Computed values

- Zn2SnO4 (P4122), Gd on Zn's site, on the 4c site with 4 O neighbours at a mean 1.99 Å, with the pure elements as reservoirs: r²SCAN with HSE06 band edges (remark: the guest's 4f shell is frozen; not checked against measurements) defect formation energy E^f for a mid-gap Fermi level -5.24 eV, ground-state defect charge for E<sub>F</sub> − E<sub>V</sub> = E<sub>g</sub>/2 1 e
- a-SiCN:H with 39 at.% H (modeled as Si<sub>36</sub>N<sub>22</sub>C<sub>28</sub>H<sub>54</sub>), reaction Si-N + CH3OH → Si-OCH3 + H-N of one molecule with one Si-N bond, for one 1.76 Å Si–N linkage taken as typical, its attacked Si having 4 bonds to N and its outgoing N having 1 to H and 2 to Si, at 112° and 113° to the linkage: rev-vdW-DF2 on r²SCAN+rVV10 geometries (remark: not checked against measurements; the glass is a bond-switching model) relative energy ΔE of the reactant complex (free gas + empty glass = 0) -0.62 eV
- the gas-phase ion-pair formation e⁻ + Fe(C4H6)(CO) → Fe(C4H6)⁻ + CO⁺ + e⁻, ligand: butadiene: PBE0-D3(BJ)//ωB97X-D3(BJ) (remark: not checked against measurements; a ground state's spin is unsure) thermodynamic threshold (T = 0 K) 15.15 eV
- gas-phase reaction Te(tBu)2 + NH3 → Te(tBu)(NH2) + isobutane: ωB97M-V//PBE0-D3(BJ) (remark: not checked against measurements; the barrier from the reactants' complex may be much higher) ΔH^‡ at 298 K for one step, referenced to isolated reactants 241.6 kJ/mol, activation Gibbs energy ΔG‡ at 298 K and 1 bar for a single step, with separated reactants as the zero of energy 284 kJ/mol, activation Gibbs energy ΔG‡ at 500 K and 1 bar for a single step, with separated reactants as the zero of energy 314 kJ/mol, activation Gibbs energy ΔG‡ at 700 K and 1 bar for a single step, with separated reactants as the zero of energy 344 kJ/mol
- [Ni(C<sub>5</sub>H<sub>10</sub>NO<sub>2</sub>S)(H<sub>2</sub>O)<sub>3</sub>]⁺ in aqueous solution, octahedral, triplet, ligand bound by 1 amine N, 1 carboxyl O and 1 thioether S; ligand, in any protonation state: L-methioninate: ωB97M-V/SMD//B3LYP-D4 with no outer waters Wiberg bond order of the Ni–O(carboxyl) bond 0.20, Wiberg bond index between Ni and the amine N of the ligand 0.24, Wiberg bond order from Ni to the ligand's thioether S 0.26, lowest Ni–OH2 Wiberg bond index 0.13, largest Ni–O(water) Wiberg bond index 0.15
- Cr on W's site beside O on Se's site in free-standing monolayer 2H-WSe2: HSE06 (remark: such sites, shapes and spins missed their lab check) d<sub>min</sub>(Cr–O) in charge state 0 2.01 Å, atomic charge of Cr by Bader partitioning, total charge 0 1.19 e, d<sub>min</sub>(O–Cr) in charge state 0 2.01 Å, atomic charge of O by Bader partitioning, total charge 0 -1.16 e, d<sub>min</sub>(Cr–O) in charge state -1 1.99 Å, atomic charge of Cr by Bader partitioning, total charge -1 1.21 e
- interstitial O at the asymmetric 86° grain boundary (8 -9 1 5)/(4 -3 -1 -15) in hcp Ru, site ranked 11 of 143 from the most stable by a learned potential, 0.97 solute atoms per nm²: PBEsol (remark: not checked against measurements) segregation energy relative to the most stable bulk Ru site (negative = bound) -1.93 eV
- first transition state in the aqueous cleavage of the Si-O bond of Si(OH)3-OHf(OH)3 (a cluster model of a silicate of Hf) by OH⁻, 3 further explicit waters, etchant at 1 mol/L, associative path; at this point: Si-O forms: ωB97M-V/SMD//B3LYP-D4 bond order (Wiberg) of the Si–O linkage to the departing fragment 0.64, IAO partial charge of the central Si 1.91 e, IAO charge on the leaving O -0.84 e, Wiberg bond index (WBI) for the incipient Si–O bond 0.22
- intermediate in the gas-phase ligand-exchange reaction WOF<sub>4</sub> + AlH(CH<sub>3</sub>)<sub>2</sub> → WH(O)F<sub>3</sub> + Al(CH<sub>3</sub>)<sub>2</sub>F, total spin 0, having both the existing and the new bonds: ωB97X-V length of the W–F bond that is cleaved in the reaction 2.23 Å, Mayer bond order (MBO) of the W–F bond cleaved during the reaction 0.27, length of the Al–H bond that is cleaved in the reaction 1.93 Å, Mayer bond order (MBO) of the Al–H bond cleaved during the reaction 0.24, W–H distance (bond formed in the reaction) 1.81 Å, Mayer bond order of the W–H bond formed in the reaction 0.68
- argutite (germanium oxide), germanium–oxygen divacancy, charge -1, spin 1/2, about Cs symmetry, nucleus: Ge with 6 O at 1.78 to 1.95 Å, 3.34 Å from the atom with the most spin, mean of 2 alike: DD-PBE0 on HSE06 geometries (remark: the isotropic part lacks core polarization) isotropic ⁷³Ge hyperfine constant 0.95 MHz, ⁷³Ge axial hyperfine parameter b (defined by A∥ = a + 2b) -0.08 MHz
- RhCl3 adsorption on Si-terminated MnP-type RhSi(011), axes ordered b < a < c: rev-vdW-DF2 (remark: some starts fell apart, so it may be short-lived) nearest surface Si distance from adsorbate Rh 2.23 Å, shortest bond from adsorbate Rh to surface Rh 2.72 Å, nearest surface Rh distance from adsorbate Cl 2.57 Å, nearest surface Si distance from adsorbate Cl 2.16 Å, longest intra-adsorbate Rh-Cl bond length 2.73 Å
- gas-phase dissociation FeF2(CO)4⁻ (rearranged) → FeF2(CO)3⁻ + CO: ωB97M-V//ωB97X-D3(BJ) (remark: not checked against measurements; far from the other functionals; a ground state's spin is unsure) D(0 K) 0.24 eV